Calculated properties

LDA run on Ga3AlN3Sb (Cm), +2.4% biaxial strain in the (001) plane finished: mean density of states in a window of roughly ±0.2 eV centred on E_F = 0.037 states/eV per atom
PBEsol+DMFT run on C2 Cr2 Sr1 (I4/mmm), (001) plane strained biaxially by +1% finished: long-time d-shell moment in the paramagnet (maximum over sites) = 0.566 μ_B, largest instantaneous d-shell moment m_inst = 1.966 μ_B, mass enhancement m*/m = 1.502
r2SCAN run on Al2 Ga4 In1 N7 (R3m) finished: ΔH_f = -0.4 eV atom⁻¹
OFR2 run on Nb1 Ni2 Zn1 (P4/mmm) finished: mean density of states in a window of roughly ±0.2 eV centred on E_F = 0.572 states/eV per atom, mean Fermi speed = 4.145 10⁵ m/s